Within HISS, the (010) surface of Ag2CdGeSe3Te (space group Cm) (8.4 Å film) (remark: doubtful: it includes the strain energy of another functional's geometry) is found to have an E_surf of 0.3 J/m2. Within HSE06 hybrid DFT, a (100)-oriented Hg₂ZnS₃ surface (space group Cmc2₁, orthorhombic) (18.1 Å thick film) is found to have an average nearest-neighbour interatomic distance of 2.406 Å, a height difference between the highest and lowest nuclei in the film of 16.26 Å and a minimum interatomic distance of 2.337 Å. Within HSE06 hybrid DFT, a (100)-oriented LaCu₂GaGe surface (space group P4/nmm, tetragonal) (8.4 Å thick film) is found to have a calculated Eg of 0.0 eV. Within HSE06 hybrid DFT, alpha-AgGaO2 (space group R-3m) is found to have a calculated max. energy gap near EF of 2.026 eV and a calculated gap between the highest occupied and lowest unoccupied levels of 2.026 eV. In the lab, it shows a band gap of 2.38 eV (α, delafossite). Within r2SCAN+rVV10, Cl substituting for O (site 2 of 3) in La2WO6 (space group P21/c) (4.17% Cl) is found to have a net spin magnetic moment per cell of 1 μB. A (11-20) film of KZnP (about 8 Å thick, with Rb for the outermost K) was studied in N12, where its CBM depth below vacuum equals 1.8 eV. The (11-20) surface of Ru3PtAl4 (space group R-3m) (4.2 Å film) was studied in GGA-PBEsol, where its E_vac − EF equals 4.9 eV. Within GGA-PBEsol, Al_Si in Hf₃Si₂ (space group P4/mbm, tetragonal) (substitution level 1/12) is found to have a substitution energy of 1.4 eV. Within GGA-PBEsol, In₂Al (space group Fddd, orthorhombic) is found to have a volume of 23 Å3/atom. Within HISS, a (110)-oriented Ag₉Cu surface (space group P4/m, tetragonal) (9.0 Å thick film) is found to have a calculated Eg of 0.0 eV. Within HSE06 hybrid DFT, a (110)-oriented Ag₂GeTe₃ surface (space group Cmc2₁, orthorhombic) (13.2 Å thick film) is found to have an E_surf of 0.2 J/m2. a (110)-oriented FeCoPt₂ surface (space group Pmmm, orthorhombic) (6.5 Å thick film) was studied in GGA-PBEsol, where its net magnetization equals 1.4 μ_B/atom. Sc substituting for Hf (site 2 of 2) in Hf3Ta4C7 (space group P-1) (1 in 6) was studied in HSE06 hybrid DFT (remark: doubtful: it includes the strain energy of another functional's geometry), where its substitution energy equals 0.1 eV. a (100)-oriented Rh₄Ni₅ surface (space group I4/mmm, tetragonal) (3.9 Å thick film) was studied in GGA-PBEsol, where its DOS within ~0.2 eV of EF equals 1.759 states/eV per atom, its spin polarisation in the vicinity of the Fermi level equals -33.67 % and its largest local spin magnetic moment μ_spin equals 0.960 μB. Within DFT-LDA, a (11-20)-oriented U₂AsN₂ surface (space group P-3m1, trigonal) (5.7 Å thick film) is found to have a DOS within ~0.2 eV of EF of 1.965 states/eV per atom, a spin polarisation in the vicinity of the Fermi level of 80.46 % and a largest local spin magnetic moment μ_spin of 1.001 μB. Within PBEsol+DMFT, C54 TiSi₂ is found to have a largest lasting magnetic moment of any d shell in the paramagnetic regime of 0.080 μB and a max. instantaneous d moment of 1.637 μB.